1. orthorhombic CuGeO3 [Pmma], Co substituting for Cu, 1 in 6: r2SCAN+rVV10 (remark: not the ground state; doubtful) substitution energy E_sub -0.5 eV
2. Rh2Al5 [P6_3/mmc], substitutional Ti impurity at the Rh site (12-fold site), site fraction 1/8: HSE06 (remark: doubtful: it includes the strain energy of another functional's geometry) substitution energy E_sub 3.4 eV
3. Ti3Nb13 [Amm2], substitutional Mo impurity at the Ti site (next to 12 Nb and 2 Ti), site fraction 1/6: SOGGA (remark: doubtful: it includes the strain energy of another functional's geometry) substitution energy E_sub -0.3 eV
4. Hf6CoSe2 [P31m], substitutional Br impurity at the Se site, site fraction 1/6: HSE06 substitution energy E_sub 2.6 eV
5. Zr6IrSn2 [P-62m], substitutional As impurity at the Sn site, site fraction 1/6: HSE06 substitution energy E_sub -1.3 eV
6. Mg3BN3 [P63/mmc], Cr substituting for B, 1 in 8: mBEEF substitution energy E_sub 4.1 eV
7. SrPtAu11 [P-1], Pd substituting for Au (next to 11 Au, 1 Pt and 1 Sr), 1 in 22: r2SCAN substitution energy E_sub -0.1 eV
8. Au7InSn2Sb2 [Fmmm], substitutional Ag impurity at the Au site (6-fold site), site fraction 1/14: SevenNet-0 (machine-learned potential) substitution energy E_sub 0.5 eV
9. Sc2BiS [R-3m], Se substituting for S, 1 in 7: PBEsol substitution energy E_sub 0.6 eV
10. L12 Fe3Ga [Pm-3m], Ag substituting for Fe, 1 in 24: r2SCAN substitution energy E_sub 1.3 eV
11. Ti2Te3 [R-3], P substituting for Te, 1 in 18: r2SCAN substitution energy E_sub 0.0 eV
12. ilmenite-type ZnSiO3 [R-3], Fe substituting for Zn, 1 in 8: r2SCAN substitution energy E_sub 1.2 eV